Relaxed structures from a DFT study of interstitial H at the (110) twin boundary in monoclinic HfO2

They can include metastable forms and reference structures, such as a clean host or a free molecule. Learned potentials proposed many of the starting structures, and made any amorphous part.

A periodic cell (HHf108O216, charge +1), relaxed in r2SCAN:
325
Lattice="9.7484 7.2311 0 -6.1364 7.2311 0 0 0 32.7046" pbc="T T T"
O 0.731 4.63 1.156
O 6.025 4.63 1.157
O 5.184 11.861 1.157
Hf 1.769 2.941 1.43
Hf 0.928 10.171 1.43
Hf 6.223 10.171 1.429
O -1.873 4.326 1.52
O 3.422 4.327 1.52
O -2.364 8.007 1.539
O 2.931 8.007 1.538
O 8.225 8.008 1.539
O 2.581 11.558 1.521
Hf -3.992 6.575 1.592
Hf 1.304 6.575 1.591
Hf 6.598 6.575 1.591
O 1.087 1.024 1.87
O 0.246 8.255 1.869
O 5.541 8.255 1.87
O -0.187 6.119 3.233
O 5.108 6.119 3.233
O -2.848 6.188 3.248
O 2.447 6.189 3.248
O 7.742 6.188 3.248
O 4.266 13.35 3.233
Hf -0.505 0.656 3.35
Hf -1.346 7.887 3.35
Hf 3.948 7.887 3.35
O 2.222 3.126 3.401
O 1.38 10.357 3.401
O 6.675 10.357 3.401
O -0.4 2.721 3.647
Hf -1.46 4.457 3.578
Hf 3.835 4.457 3.578
O -1.241 9.952 3.647
O 4.053 9.952 3.647
Hf 2.993 11.688 3.578
O 1.107 0.913 4.747
O 0.266 8.144 4.747
O 5.561 8.144 4.747
Hf -4.06 6.386 4.97
Hf 1.236 6.386 4.97
Hf 6.53 6.386 4.97
Hf 1.194 2.923 5.138
Hf 0.353 10.154 5.138
Hf 5.648 10.154 5.138
O -2.354 7.669 5.186
O 2.941 7.669 5.186
O 8.236 7.669 5.186
O -0.02 4.661 5.336
O 5.275 4.661 5.336
O 4.434 11.892 5.336
O -2.651 4.642 5.372
O 2.644 4.642 5.371
O 1.803 11.873 5.372
O -0.187 2.453 6.829
O 2.462 2.504 6.792
O -1.028 9.684 6.83
O 1.62 9.735 6.794
O 4.267 9.685 6.83
O 6.915 9.735 6.794
Hf -1.396 4.22 7.042
Hf 3.9 4.22 7.041
O -3.992 6.758 6.976
O 1.303 6.758 6.976
O 6.598 6.758 6.976
Hf 3.057 11.451 7.042
Hf -2.292 8.011 7.204
Hf 3.003 8.011 7.204
Hf 8.298 8.011 7.203
O -1.351 6.228 7.486
O 3.944 6.229 7.486
O 3.102 13.46 7.486
O 0.32 4.467 8.294
O 5.615 4.467 8.295
O 4.773 11.698 8.295
Hf 1.249 2.677 8.556
Hf 0.407 9.909 8.559
Hf 5.701 9.909 8.559
Hf -4.943 6.473 8.749
Hf 0.352 6.473 8.749
Hf 5.646 6.473 8.749
O -2.329 3.915 8.836
O 2.967 3.914 8.835
O 2.125 11.146 8.836
O -0.023 1.009 8.965
O -3.512 8.193 9.001
O -0.863 8.24 8.966
O 1.782 8.193 9.001
O 4.431 8.24 8.966
O 7.077 8.193 9.001
O -3.68 6.036 10.414
O 1.616 6.036 10.414
O 6.911 6.037 10.414
O -1.03 5.993 10.46
O 4.265 5.994 10.46
O 3.423 13.225 10.459
O 1.277 3.077 10.577
Hf -2.245 7.756 10.645
Hf 3.048 7.756 10.646
Hf 8.343 7.756 10.644
O 0.435 10.308 10.58
O 5.729 10.308 10.581
Hf -2.302 4.319 10.841
Hf 2.995 4.318 10.839
Hf 2.152 11.55 10.841
O -1.367 2.534 11.118
O -2.209 9.764 11.121
O 3.085 9.765 11.12
O 0.268 0.763 11.973
O -0.574 7.993 11.977
O 4.719 7.994 11.976
Hf -4.903 6.219 12.196
Hf 0.392 6.218 12.198
Hf 5.687 6.219 12.196
Hf 0.342 2.783 12.354
O -3.226 7.5 12.418
O 2.064 7.505 12.419
O 7.359 7.509 12.417
Hf -0.5 10.012 12.362
Hf 4.792 10.013 12.363
O -3.509 4.495 12.616
O -0.865 4.543 12.593
O 1.786 4.497 12.611
O 4.432 4.544 12.59
O 0.945 11.729 12.614
O 3.59 11.777 12.59
O 1.593 2.38 14.047
O -1.032 2.385 14.105
O -1.878 9.614 14.105
O 0.748 9.612 14.057
O 3.414 9.614 14.101
O 6.042 9.614 14.06
O -4.783 6.504 14.235
O 0.512 6.493 14.24
O 5.807 6.501 14.235
Hf -2.269 4.088 14.263
Hf 3.03 4.092 14.261
Hf 2.187 11.322 14.264
Hf -3.1 7.836 14.408
Hf 2.189 7.839 14.41
Hf 7.48 7.84 14.408
O -2.099 6.091 14.635
O 3.199 6.099 14.624
O 2.354 13.335 14.627
Hf 0.428 2.553 15.829
Hf -0.419 9.788 15.854
Hf 4.872 9.791 15.856
O 3.693 11.48 15.943
O -3.371 4 15.986
O 1.919 4.001 15.978
O -0.78 4.228 15.989
O 4.524 4.242 15.962
O 1.085 11.229 15.983
Hf 3.929 13.584 16.05
Hf -0.521 6.345 16.061
Hf 4.771 6.352 16.055
O -4.311 8.067 16.094
O -1.67 8.103 16.146
O 0.98 8.06 16.101
O 3.623 8.11 16.141
O 6.275 8.06 16.101
O 8.912 8.119 16.157
O -2.14 6.039 17.549
O 3.157 6.042 17.52
O 2.309 13.264 17.524
Hf -3.176 7.737 17.773
Hf 2.117 7.728 17.772
Hf 7.409 7.711 17.767
O 1.062 2.563 17.889
Hf -2.626 4.071 17.878
Hf 2.672 4.077 17.879
O 0.462 6.343 17.881
O -4.844 6.372 17.877
O 5.759 6.356 17.887
O 0.21 9.81 17.896
O 5.514 9.813 17.902
Hf 1.808 11.294 17.894
O -2.416 9.62 18.201
O 2.877 9.615 18.195
O -1.589 2.369 18.268
O 1.51 4.445 19.547
O -3.786 4.474 19.543
Hf 0.057 2.748 19.648
O -1.151 4.493 19.622
O 4.133 4.53 19.56
O 0.656 11.683 19.562
O 3.286 11.75 19.559
O 1.716 7.509 19.749
Hf -0.846 9.993 19.678
Hf 4.437 9.989 19.675
O -3.589 7.525 19.754
O 7.021 7.528 19.776
Hf -5.206 6.19 19.902
Hf 0.09 6.194 19.921
Hf 5.385 6.184 19.925
O -0.953 7.937 20.019
O 4.353 7.927 20.024
O -0.112 0.691 20.077
H 7.418 9.369 20.186
O -1.79 2.426 20.95
O -2.495 9.748 21.069
O 2.818 9.708 21.067
Hf 2.679 4.272 21.304
Hf -2.649 4.384 21.32
Hf 1.847 11.436 21.301
O 0.908 3.008 21.525
Hf 2.736 7.71 21.489
Hf -2.558 7.764 21.488
O 0.136 10.205 21.524
O 5.422 10.257 21.511
Hf 8.043 7.564 21.557
O -4.002 5.989 21.714
O -1.357 6.009 21.679
O 1.277 5.988 21.711
O 3.946 5.965 21.672
O 6.593 5.965 21.723
O 3.122 13.142 21.692
O -0.362 0.956 23.136
O -3.85 8.139 23.126
O 1.458 8.132 23.128
O 6.75 8.114 23.121
O -1.191 8.199 23.173
O 4.113 8.187 23.161
O -2.618 3.826 23.265
O 2.614 3.865 23.302
O 1.791 11.092 23.311
Hf -5.266 6.417 23.409
Hf 0.02 6.425 23.392
Hf 5.304 6.411 23.4
Hf 5.373 9.857 23.528
Hf 0.91 2.635 23.553
Hf 0.074 9.861 23.557
O -0.01 4.423 23.844
O 5.269 4.409 23.829
O 4.468 11.649 23.847
O -1.729 6.163 24.597
O 3.577 6.167 24.613
O 2.744 13.403 24.602
Hf -2.634 7.964 24.913
Hf 2.659 7.963 24.912
Hf 7.947 7.961 24.921
Hf -1.732 4.166 25.097
Hf 3.553 4.161 25.1
Hf 2.721 11.394 25.103
O -4.366 6.746 25.184
O 0.924 6.744 25.18
O 6.225 6.734 25.18
O -0.518 2.39 25.284
O 2.128 2.446 25.339
O -1.364 9.63 25.301
O 3.932 9.629 25.287
O 1.286 9.677 25.342
O 6.582 9.683 25.321
O -3.011 4.601 26.74
O 2.281 4.602 26.745
O 1.444 11.835 26.742
O -0.367 4.644 26.781
O 4.928 4.648 26.788
O 4.09 11.88 26.788
O -2.659 7.546 26.914
O 2.63 7.548 26.914
O 7.924 7.551 26.915
Hf 0.852 2.879 26.997
Hf 0.009 10.111 26.997
Hf 5.304 10.111 26.988
Hf -4.389 6.317 27.2
Hf 0.903 6.318 27.194
Hf 6.196 6.315 27.197
O 0.82 0.875 27.462
O -0.021 8.108 27.465
O 5.272 8.107 27.455
O -0.846 2.636 28.275
O -1.688 9.869 28.28
O 3.608 9.869 28.273
Hf -1.799 4.415 28.545
Hf 3.497 4.417 28.547
Hf 2.657 11.647 28.548
Hf -1.74 7.857 28.716
Hf 3.553 7.858 28.713
Hf 8.849 7.856 28.718
O 1.807 3.153 28.764
O 0.967 10.387 28.764
O 6.259 10.384 28.76
O -0.538 6.088 28.917
O 4.756 6.092 28.919
O 3.915 13.322 28.921
O -3.186 6.14 28.956
O 2.109 6.141 28.955
O 7.404 6.141 28.955
O 0.469 1.046 30.42
O -3 8.263 30.388
O -0.372 8.276 30.42
O 2.295 8.264 30.386
O 4.923 8.277 30.418
O 7.59 8.263 30.387
O -1.893 4.097 30.564
O 3.401 4.1 30.567
Hf -4.452 6.55 30.616
Hf 0.844 6.549 30.613
Hf 6.138 6.55 30.615
O 2.561 11.33 30.567
Hf 1.707 2.792 30.768
Hf 0.865 10.023 30.767
Hf 6.159 10.024 30.764
O 0.719 4.539 30.981
O 6.014 4.54 30.981
O 5.173 11.771 30.981
O -0.724 6.366 32.176
O 4.571 6.367 32.177
Hf -1.834 8.081 32.194
Hf 3.46 8.081 32.193
Hf 8.755 8.081 32.195
O 3.73 13.598 32.178
O -3.408 6.71 32.346
O 1.886 6.712 32.344
O 7.181 6.711 32.346
Hf -0.878 4.283 32.405
Hf 4.417 4.283 32.406
Hf 3.576 11.514 32.406
O 0.276 2.519 32.498
O 2.912 2.581 32.469
O -0.566 9.75 32.498
O 2.07 9.812 32.468
O 4.729 9.75 32.497
O 7.365 9.813 32.467

A periodic cell (HHf108O216, charge +1), relaxed in r2SCAN:
325
Lattice="9.7484 7.2311 0 -6.1364 7.2311 0 0 0 32.7046" pbc="T T T"
O 0.731 4.538 1.151
O 6.026 4.539 1.15
O 5.184 11.77 1.15
Hf 1.758 2.838 1.404
Hf 0.917 10.07 1.404
Hf 6.211 10.07 1.404
O -1.875 4.208 1.523
O 3.421 4.207 1.524
Hf -4.115 6.519 1.524
Hf 1.179 6.519 1.523
Hf 6.475 6.518 1.524
O -2.527 8.03 1.541
O 2.768 8.031 1.541
O 8.063 8.029 1.541
O 2.579 11.44 1.524
O 0.945 0.967 1.832
O 0.103 8.199 1.832
O 5.398 8.198 1.831
O -2.96 6.126 3.191
O -0.295 6.055 3.202
O 2.335 6.125 3.188
O 5 6.054 3.203
O 7.63 6.126 3.191
O 4.158 13.285 3.203
Hf -1.461 7.825 3.328
Hf 3.835 7.824 3.326
Hf 9.129 7.824 3.328
O 2.11 3.07 3.387
O 1.268 10.302 3.388
O 6.563 10.301 3.387
Hf -1.558 4.394 3.571
Hf 3.737 4.394 3.571
Hf 2.895 11.625 3.572
O -0.529 2.644 3.687
O -1.37 9.876 3.688
O 3.926 9.876 3.687
O 1.009 0.847 4.716
O 0.168 8.078 4.716
O 5.463 8.078 4.717
Hf -4.164 6.317 4.931
Hf 1.131 6.316 4.926
Hf 6.426 6.317 4.931
Hf 1.083 2.855 5.117
Hf 0.242 10.086 5.119
Hf 5.536 10.086 5.118
O -2.454 7.582 5.167
O 2.842 7.581 5.165
O 8.137 7.581 5.168
O -0.128 4.605 5.323
O 5.168 4.605 5.325
O 4.326 11.836 5.325
O -2.763 4.584 5.359
O 2.532 4.585 5.359
O 1.691 11.816 5.36
O -0.295 2.384 6.816
O 2.354 2.437 6.776
O -1.136 9.616 6.818
O 4.158 9.616 6.817
O 1.513 9.669 6.778
O 6.808 9.668 6.777
O -4.111 6.7 6.95
O 1.186 6.701 6.944
Hf -1.506 4.152 7.02
Hf 3.79 4.153 7.022
O 6.479 6.699 6.95
Hf 2.947 11.384 7.024
Hf -2.405 7.942 7.179
Hf 2.893 7.941 7.177
Hf 8.186 7.941 7.181
O -1.467 6.159 7.478
O 3.827 6.159 7.485
O 2.986 13.39 7.483
O 0.213 4.4 8.276
O 5.506 4.399 8.283
O 4.665 11.631 8.282
Hf 1.14 2.609 8.538
Hf 0.299 9.841 8.543
Hf 5.594 9.841 8.54
Hf -5.051 6.406 8.726
Hf 0.246 6.407 8.713
Hf 5.542 6.405 8.727
O -2.436 3.847 8.819
O 2.86 3.842 8.821
O 2.014 11.08 8.823
O -0.129 0.943 8.956
O -3.62 8.124 8.984
O 1.676 8.125 8.98
O 6.971 8.123 8.985
O -0.971 8.172 8.954
O 4.327 8.172 8.953
O -1.134 5.928 10.441
O -3.787 5.97 10.402
O 1.511 5.968 10.387
O 6.801 5.971 10.407
O 3.314 13.163 10.448
O 4.16 5.929 10.453
O 1.169 3.008 10.567
Hf -2.353 7.69 10.622
Hf 2.947 7.693 10.618
Hf 8.234 7.688 10.628
O 0.328 10.233 10.575
O 5.625 10.237 10.568
Hf -2.41 4.25 10.82
Hf 2.893 4.248 10.822
Hf 2.044 11.482 10.826
O -1.474 2.468 11.108
O -2.313 9.696 11.11
O 2.987 9.701 11.097
O 0.143 0.695 11.99
O -0.698 7.919 11.987
O 4.599 7.926 11.988
Hf 0.29 6.149 12.143
Hf -5.015 6.152 12.181
Hf 5.576 6.154 12.188
Hf 0.229 2.721 12.342
Hf 4.682 9.951 12.349
O -3.35 7.454 12.396
O 1.946 7.457 12.384
O 7.239 7.454 12.403
Hf -0.611 9.946 12.359
O -3.611 4.428 12.599
O 1.687 4.434 12.592
O -0.972 4.482 12.578
O 4.325 4.474 12.586
O 0.839 11.658 12.604
O 3.48 11.709 12.575
O -1.151 2.346 14.119
O 1.461 2.346 14.051
O -2 9.57 14.123
O 0.618 9.559 14.068
O 3.301 9.57 14.089
O 5.922 9.575 14.069
Hf -2.391 4.025 14.249
O -4.859 6.395 14.223
O 0.447 6.398 14.19
O 5.716 6.417 14.234
Hf 2.908 4.038 14.255
Hf 2.062 11.256 14.257
Hf -3.203 7.773 14.378
Hf 2.115 7.784 14.371
Hf 7.39 7.758 14.393
O -2.173 6.038 14.61
O 3.107 6.038 14.608
O 2.267 13.255 14.607
Hf 0.319 2.493 15.848
Hf -0.569 6.301 15.936
Hf -0.521 9.726 15.899
Hf 4.792 9.727 15.875
O 1.813 3.938 16.002
O -0.87 4.196 16.018
O 4.412 4.187 16.029
O -4.436 8.008 16.019
O 0.881 7.969 16.032
O 0.98 11.159 15.999
O 6.285 11.201 16.004
O 3.578 11.396 16.009
Hf 4.671 6.311 16.064
O -1.78 8.02 16.134
O 6.185 7.998 16.068
O 8.829 8.035 16.107
O 3.525 8.065 16.107
Hf 3.843 13.512 16.051
O 3 6.031 17.494
O 2.214 13.211 17.493
O -2.278 6.026 17.603
Hf 7.33 7.677 17.753
Hf 1.978 7.754 17.764
Hf -3.387 7.889 17.761
O 1.186 2.354 17.935
Hf -2.65 3.92 17.882
Hf 2.688 4.049 17.862
O 5.648 6.342 17.883
O -4.929 6.368 17.867
O 0.227 6.385 17.899
O 0.299 9.62 17.918
O 5.566 9.672 17.913
Hf 1.835 11.226 17.869
H -1.434 6.202 18.082
O -2.332 9.601 18.141
O -1.51 2.301 18.152
O 2.928 9.544 18.175
O 1.49 4.405 19.508
O -1.17 4.475 19.522
O 4.131 4.477 19.544
O 0.653 11.617 19.517
O 5.945 11.618 19.525
O 3.289 11.7 19.54
Hf 0.012 2.69 19.693
O 1.729 7.428 19.744
O 7.027 7.444 19.734
O -3.574 7.477 19.727
Hf -0.821 9.925 19.695
Hf 4.454 9.926 19.702
Hf -5.2 6.13 19.922
Hf 5.385 6.133 19.939
Hf 0.119 6.115 20.002
O -0.081 0.652 20.059
O -0.916 7.874 20.073
O 4.377 7.886 20.076
O -1.635 2.447 21.037
O -2.478 9.674 21.035
O 2.811 9.676 21.052
Hf -2.604 4.203 21.291
Hf 2.705 4.202 21.287
Hf 1.852 11.441 21.288
O 0.98 2.963 21.51
Hf -2.545 7.667 21.479
Hf 2.756 7.67 21.493
Hf 8.043 7.666 21.482
O 0.138 10.187 21.52
O 5.435 10.185 21.522
O -3.987 5.942 21.695
O -1.325 5.903 21.67
O 1.319 5.929 21.739
O 3.961 5.91 21.67
O 6.598 5.935 21.709
O 3.118 13.145 21.662
O -3.826 8.089 23.117
O 1.468 8.09 23.128
O 6.765 8.089 23.121
O -0.332 0.911 23.153
O -1.177 8.138 23.157
O 4.121 8.14 23.161
O -2.65 3.819 23.295
O 2.653 3.807 23.289
O 1.801 11.051 23.294
Hf -5.259 6.371 23.377
Hf 0.036 6.372 23.404
Hf 5.332 6.368 23.385
Hf 0.931 2.583 23.544
Hf 0.089 9.814 23.547
Hf 5.384 9.814 23.549
O 0.002 4.366 23.835
O 5.294 4.367 23.834
O 4.452 11.599 23.827
O -1.692 6.123 24.62
O 3.599 6.122 24.613
O 2.762 13.356 24.61
Hf -2.622 7.914 24.902
Hf 2.677 7.914 24.909
Hf 7.971 7.912 24.903
Hf -1.722 4.116 25.093
Hf 3.573 4.119 25.09
Hf 2.731 11.352 25.088
O -4.343 6.685 25.167
O 0.954 6.687 25.179
O 6.248 6.686 25.171
O -0.508 2.349 25.291
O 2.139 2.402 25.329
O -1.35 9.581 25.292
O 1.3 9.633 25.333
O 3.946 9.583 25.293
O 6.594 9.633 25.332
O -2.993 4.555 26.746
O 2.302 4.554 26.746
O 1.461 11.787 26.745
O -0.348 4.596 26.788
O 4.947 4.595 26.787
O 4.106 11.827 26.786
O -2.657 7.516 26.914
O 2.64 7.515 26.919
O 7.934 7.514 26.915
Hf 0.866 2.833 26.987
Hf 0.025 10.064 26.988
Hf 5.32 10.065 26.989
Hf -4.378 6.274 27.183
Hf 0.918 6.272 27.192
Hf 6.212 6.274 27.185
O 0.824 0.826 27.449
O -0.017 8.056 27.452
O 5.278 8.057 27.45
O -0.808 2.597 28.31
O -1.649 9.828 28.311
O 3.647 9.829 28.311
Hf -1.78 4.369 28.545
Hf 3.516 4.369 28.544
Hf 2.674 11.601 28.543
Hf -1.726 7.808 28.713
Hf 3.571 7.808 28.716
Hf 8.864 7.808 28.714
O 1.844 3.082 28.751
O 1.003 10.314 28.75
O 6.298 10.313 28.751
O -0.525 6.045 28.92
O 4.77 6.045 28.918
O -3.177 6.096 28.948
O 7.413 6.096 28.949
O 3.929 13.276 28.917
O 2.119 6.095 28.952
O 0.49 0.967 30.434
O -2.975 8.198 30.402
O -0.352 8.198 30.435
O 2.32 8.199 30.404
O 4.944 8.198 30.435
O 7.615 8.198 30.403
O -1.919 4.097 30.574
O 3.376 4.095 30.573
Hf -4.421 6.494 30.61
Hf 0.874 6.495 30.613
Hf 6.169 6.494 30.611
O 2.534 11.328 30.573
Hf 1.698 2.752 30.748
Hf 0.857 9.984 30.748
Hf 6.152 9.984 30.749
O 0.687 4.488 30.956
O 5.982 4.488 30.956
O 5.14 11.719 30.955
Hf -1.836 8.027 32.219
Hf 3.46 8.027 32.22
Hf 8.754 8.026 32.219
O -0.635 6.346 32.312
O 4.659 6.346 32.31
O -3.333 6.58 32.332
O 1.962 6.58 32.333
O 7.256 6.58 32.332
O 3.817 13.577 32.31
O 2.9 2.526 32.428
Hf -0.889 4.233 32.41
Hf 4.406 4.234 32.409
O 2.059 9.759 32.428
O 7.354 9.758 32.429
Hf 3.564 11.465 32.409
O 0.259 2.476 32.47
O -0.583 9.707 32.47
O 4.712 9.708 32.47

A periodic cell (HHf108O216, charge +1), relaxed in r2SCAN:
325
Lattice="9.7484 7.2311 0 -6.1364 7.2311 0 0 0 32.7046" pbc="T T T"
O 0.598 4.593 1.24
O 5.892 4.592 1.242
O 5.052 11.823 1.241
Hf 1.645 2.908 1.511
Hf 0.805 10.139 1.511
Hf 6.1 10.139 1.512
O -2.009 4.318 1.585
O 3.285 4.32 1.583
O -2.43 7.934 1.603
O 2.865 7.935 1.603
O 8.16 7.935 1.603
O 2.445 11.549 1.584
Hf -4.069 6.523 1.671
Hf 1.226 6.524 1.672
Hf 6.52 6.524 1.671
O 1.019 0.976 1.949
O 0.178 8.208 1.949
O 5.473 8.208 1.95
O -2.927 6.149 3.334
O -0.266 6.086 3.313
O 5.029 6.087 3.313
O 2.368 6.151 3.334
O 7.664 6.15 3.333
O 4.187 13.317 3.313
Hf -1.422 7.851 3.414
Hf 3.872 7.852 3.415
Hf 9.167 7.851 3.414
O 2.17 3.063 3.472
O 1.329 10.294 3.472
O 6.622 10.295 3.474
Hf -1.536 4.419 3.635
Hf 3.76 4.419 3.631
Hf 2.919 11.65 3.634
O -0.447 2.695 3.677
O -1.288 9.927 3.678
O 4.006 9.926 3.68
O 1.022 0.875 4.83
O 0.181 8.107 4.83
O 5.476 8.107 4.832
Hf -4.134 6.355 5.044
Hf 1.161 6.355 5.044
Hf 6.457 6.356 5.042
Hf 1.131 2.886 5.201
Hf 0.291 10.116 5.201
Hf 5.585 10.117 5.205
O -2.434 7.652 5.252
O 2.86 7.652 5.253
O 8.154 7.654 5.251
O -2.713 4.604 5.436
O -0.083 4.619 5.403
O 2.582 4.604 5.432
O 5.213 4.619 5.401
O 1.741 11.835 5.434
O 4.372 11.851 5.403
O -0.251 2.423 6.898
O 2.397 2.471 6.857
O -1.091 9.654 6.895
O 1.558 9.704 6.859
O 4.204 9.655 6.901
O 6.851 9.705 6.864
O -4.045 6.72 7.05
O 6.547 6.718 7.049
Hf -1.457 4.19 7.106
Hf 3.842 4.189 7.093
O 1.25 6.719 7.051
Hf 2.999 11.421 7.103
Hf -2.352 7.98 7.268
Hf 2.944 7.979 7.269
Hf 8.237 7.98 7.268
O -1.405 6.2 7.546
O 3.893 6.199 7.542
O 3.051 13.432 7.545
O 0.258 4.436 8.365
O 5.552 4.435 8.363
O 4.714 11.669 8.366
Hf 1.184 2.645 8.614
Hf 0.351 9.88 8.617
Hf 5.643 9.88 8.627
Hf -4.998 6.443 8.818
Hf 0.294 6.444 8.819
Hf 5.591 6.442 8.814
O -2.386 3.888 8.904
O 2.904 3.887 8.887
O 2.071 11.119 8.899
O -0.078 0.978 9.032
O -0.92 8.211 9.031
O 4.376 8.207 9.033
O -3.567 8.167 9.069
O 1.728 8.165 9.069
O 7.023 8.167 9.07
O -3.729 6.014 10.484
O -1.083 5.962 10.53
O 1.565 6.009 10.479
O 4.216 5.959 10.526
O 6.866 6.009 10.473
O 3.375 13.202 10.531
O 1.222 3.049 10.639
O 0.39 10.284 10.635
O 5.677 10.287 10.648
Hf -2.299 7.729 10.712
Hf 2.997 7.729 10.714
Hf 8.296 7.734 10.71
Hf -2.353 4.293 10.907
Hf 2.94 4.287 10.871
Hf 2.107 11.524 10.903
O -1.414 2.51 11.194
O -2.254 9.74 11.188
O 3.028 9.734 11.195
O 0.235 0.747 12.029
O -0.592 7.964 12.006
O 4.692 7.972 12.008
Hf 5.651 6.201 12.249
Hf -4.948 6.196 12.265
Hf 0.353 6.188 12.271
Hf 0.297 2.755 12.427
Hf -0.518 9.965 12.411
Hf 4.749 9.985 12.43
O 2.043 7.448 12.504
O -3.268 7.48 12.496
O 7.325 7.463 12.488
O -3.557 4.478 12.686
O -0.901 4.515 12.663
O 1.75 4.464 12.662
O 4.396 4.511 12.651
O 0.897 11.697 12.679
O 3.547 11.751 12.656
O -1.901 9.528 14.12
O 0.722 9.562 14.11
O 6.004 9.572 14.11
O -1.08 2.32 14.152
O 1.57 2.406 14.175
Hf 3.081 4.031 14.218
O 3.375 9.555 14.156
Hf -2.301 4.057 14.329
O -4.868 6.533 14.302
O 0.434 6.499 14.317
O 5.712 6.51 14.286
Hf 2.161 11.289 14.328
Hf -3.179 7.814 14.497
Hf 2.127 7.825 14.497
Hf 7.41 7.812 14.486
O 3.079 6.036 14.734
O -2.199 6.072 14.716
O 2.264 13.301 14.713
Hf 0.306 2.504 15.909
O 4.541 4.22 15.851
O -0.732 4.253 15.876
H 1.786 5.062 15.936
Hf -0.462 9.758 15.906
Hf 4.822 9.754 15.907
O 3.727 11.479 15.879
O 1.891 4.103 16.05
Hf -0.625 6.349 16.139
Hf 4.717 6.312 16.12
O 1.1 11.135 16.06
O 6.405 11.118 16.066
Hf 3.864 13.548 16.126
O 0.918 8.028 16.218
O 6.212 8.017 16.203
O -4.385 8.063 16.217
O -1.756 8.105 16.235
O 3.561 8.069 16.225
O 8.843 8.094 16.225
O -2.2 5.977 17.6
O 3.095 5.955 17.577
O 2.256 13.212 17.59
O 0.864 2.683 17.926
O 0.428 6.22 17.927
O 5.704 6.234 17.937
O -4.883 6.256 17.935
Hf -3.25 7.658 17.882
Hf 2.064 7.661 17.881
Hf 7.341 7.658 17.878
Hf -2.81 4.033 18.026
O 5.311 9.839 17.959
O -0.003 9.863 17.955
Hf 1.635 11.279 18.025
Hf 2.5 4.054 18.123
O -1.745 2.354 18.275
O -2.614 9.593 18.296
O 2.688 9.592 18.275
O 1.34 4.412 19.72
O -1.316 4.469 19.652
O 3.969 4.473 19.663
O 0.493 11.647 19.686
O 5.791 11.65 19.677
O 3.132 11.703 19.651
Hf -0.167 2.704 19.777
O -3.785 7.523 19.834
O 1.512 7.51 19.826
O 6.805 7.519 19.831
Hf -0.999 9.934 19.782
Hf 4.287 9.938 19.769
O -0.321 0.632 19.999
Hf -0.068 6.146 19.998
Hf 5.237 6.148 20.002
O -1.163 7.862 20.002
O 4.122 7.856 19.992
Hf 4.39 13.373 19.997
O -1.766 2.456 21.168
O -2.608 9.69 21.181
O 2.683 9.684 21.171
Hf -2.757 4.204 21.401
Hf 2.541 4.201 21.441
Hf 1.701 11.434 21.403
O 0.844 2.897 21.607
Hf -2.73 7.675 21.57
Hf 2.566 7.676 21.566
Hf 7.864 7.675 21.567
O 0.008 10.129 21.596
O 5.3 10.131 21.59
O -1.512 5.945 21.734
O 3.785 5.944 21.741
O 2.944 13.176 21.735
O -4.175 5.957 21.782
O 1.117 5.962 21.786
O 6.417 5.959 21.784
O -0.502 0.902 23.238
O -3.991 8.089 23.211
O -1.342 8.135 23.238
O 1.305 8.089 23.211
O 3.954 8.134 23.235
O 6.6 8.088 23.209
O -2.849 3.843 23.395
O 2.439 3.846 23.418
O 1.604 11.077 23.398
Hf -0.137 6.37 23.47
Hf 5.159 6.369 23.469
Hf 4.318 13.599 23.468
Hf 0.751 2.573 23.64
Hf -0.083 9.809 23.633
Hf 5.211 9.809 23.627
O -0.197 4.356 23.879
O 5.096 4.355 23.875
O 4.259 11.587 23.876
O -1.856 6.121 24.702
O 3.444 6.121 24.706
O 2.6 13.352 24.702
Hf -2.784 7.909 24.987
Hf 2.512 7.908 24.985
Hf 7.805 7.907 24.985
Hf -1.888 4.115 25.177
Hf 3.413 4.115 25.191
O -4.504 6.672 25.25
O 0.792 6.672 25.25
O 6.088 6.67 25.25
Hf 2.568 11.345 25.178
O -0.672 2.348 25.37
O 1.976 2.392 25.421
O -1.511 9.58 25.371
O 1.135 9.626 25.415
O 3.783 9.58 25.367
O 6.429 9.626 25.412
O -3.156 4.551 26.823
O 2.14 4.552 26.828
O 1.299 11.782 26.824
O -0.508 4.595 26.863
O 4.789 4.596 26.865
O 3.946 11.827 26.862
O -2.813 7.502 26.991
O 2.48 7.504 26.991
O 7.776 7.504 26.991
Hf 0.707 2.829 27.077
Hf -0.132 10.059 27.075
Hf 5.161 10.06 27.072
Hf -4.533 6.266 27.267
Hf 0.761 6.266 27.268
Hf 6.058 6.266 27.268
O 0.673 0.822 27.532
O -0.168 8.054 27.532
O 5.127 8.054 27.53
O 3.464 9.818 28.349
O -0.99 2.586 28.351
O -1.831 9.818 28.35
Hf -1.938 4.367 28.62
Hf 3.358 4.367 28.624
Hf 2.517 11.598 28.62
O 1.666 3.105 28.844
Hf -1.884 7.806 28.785
Hf 3.411 7.806 28.784
Hf 8.706 7.806 28.785
O 0.825 10.336 28.843
O 6.119 10.336 28.842
O -0.677 6.04 28.996
O 4.618 6.041 28.996
O -3.324 6.089 29.031
O 1.971 6.09 29.031
O 7.266 6.09 29.031
O 3.777 13.271 28.996
O 0.332 1.004 30.492
O -3.139 8.221 30.456
O -0.509 8.236 30.492
O 2.156 8.221 30.456
O 4.786 8.236 30.492
O 7.45 8.22 30.456
O -2.018 4.039 30.64
O 3.276 4.039 30.642
O 2.436 11.27 30.641
Hf -4.589 6.503 30.685
Hf 0.706 6.503 30.686
Hf 6.001 6.504 30.685
Hf 1.578 2.74 30.847
Hf 0.738 9.972 30.846
Hf 6.032 9.972 30.845
O 0.599 4.492 31.064
O 5.893 4.492 31.063
O 5.052 11.724 31.063
O -0.869 6.312 32.218
O 4.427 6.313 32.219
O 3.585 13.543 32.218
Hf -1.958 8.036 32.252
Hf 3.337 8.036 32.252
Hf 8.632 8.036 32.252
O -3.547 6.68 32.417
O 1.748 6.68 32.417
O 7.043 6.679 32.417
Hf -1.004 4.237 32.473
Hf 4.292 4.237 32.474
Hf 3.45 11.468 32.473
O 0.152 2.471 32.581
O 2.788 2.534 32.558
O -0.689 9.702 32.581
O 4.607 9.702 32.581
O 1.947 9.765 32.557
O 7.241 9.766 32.557
